Calculated properties

monoclinic HfO2 [P21/c], scandium atom occupying a hafnium lattice site, net magnetization 1 μB (q = 0), 0 μB (q = -1)
functional: HSE
remark: the same atoms are lower as another defect; the host also self-traps holes; such energies were too low in their lab check
vertical photoionisation energy for hole release from charge state 0: 1.85 eV